Computed values

With SevenNet-0 (machine-learned potential), we obtain for Li2FeNiO4 (I-4m2) (+1.6% biaxial strain in the (110) plane) an average volume per atom of 9.2 Å³/atom. Calculations on hexagonal WSTe (P-6m2) with PBE+D3(BJ) yield an average volume per atom of 20.4 Å³/atom. Calculations on rhombohedral BaAl2TiO6 (R32) with PBE yield an orientationally averaged effective hole mass (harmonic average) of 1.040 mₑ. With PBEsol, we obtain for Pt3Ni5Ge3Si5 (Pm) (+1.5% biaxial strain in the (001) plane) a unit-cell parameter a of 5.415 Å, a lattice parameter b of 3.530 Å, a c of 11.47 Å, a density of 9.366 g/cm3, an average nearest-neighbour interatomic distance of 2.348 Å and a shortest center-to-vertex distance in the Ni coordination polyhedron of 2.243 Å. With EAM (force field), we obtain for trigonal Co2Ni2Cu4Al7 (P3m1) (-3.6% equibiaxial strain in (0001)) (remark: doubtful: it relaxed to a cell whose proportions differ from the given one's by over 8%) an average volume per atom of 14.7 Å³/atom. With GW (G₀W₀@PBE), we obtain for Pb2HfTiO6 (P4mm) a calculated bandgap energy of 3.57 eV. Calculations on tetragonal ordered Hf0.5Zr0.5O2 (P-4m2) with PBEsol yield an E_form of -3.59 eV per atom. With PET-OMat-S (machine-learned potential), we obtain for cubic PdRh3 (Pm-3m) an E_form of 0.09 eV per atom. With MACE-MPA-0 (machine-learned potential), we obtain for Mo2Ru5Co (Amm2) a modulus of rigidity (Hill average) of 145.3 GPa, a VRH-averaged elastic modulus E of 372.6 GPa, a polycrystalline Poisson's ratio ν (Hill average) of 0.282, a polycrystalline longitudinal sound velocity of 6.530 km s⁻¹, an aggregate shear-wave velocity V_S of 3.597 km s⁻¹ and a Debye temperature (elastic) of 495.5 K. With PBE, we obtain for a sheet of CdSnCl4 an ionisation energy of 6.83 eV. Calculations on monoclinic Mo2Re2ZnAl (Cm) (+1.2% equibiaxial strain in (100)) with PBEsol yield a DOS within ~0.2 eV of E_F of 0.576 states/eV per atom, a strain energy per atom of 4.186 meV per atom and a mean biaxial stress (tension positive) of 3.864 GPa. With LDA, we obtain for cubic PbSrZr2O6 (Fm-3m) a density of 6.862 g/cm3, an average nearest-neighbour interatomic distance of 2.225 Å, a unit-cell parameter a of 8.217 Å and a Zr-site bond length averaged over the 6 nearest neighbours of 2.054 Å. Calculations on tetragonal BaTiO3 (P4mm) (+3% biaxial strain in the (100) plane, other dimensions held) with LDA yield a frequency of the lowest Γ-point optical mode (negative values denote imaginary frequencies) of -237.2 cm-1. With PBEsol, we obtain for trigonal ordered Hg0.125Mg0.875S0.75Te0.25 (P3m1) an E_form of -1.07 eV per atom. With r²SCAN, we obtain for trigonal ordered Cd0.5Zn0.5Se0.5Te0.25S0.25 (P3m1) (in the Hg2Zn2Se2TeS lattice) a frequency of the lowest Γ-point optical mode (negative values denote imaginary frequencies) of 28.99 cm-1. Calculations on orthorhombic LuScAlN3 (Imm2) with PET-OMat-S+D3(BJ) (machine-learned potential) yield an average volume per atom of 11.0 Å³/atom.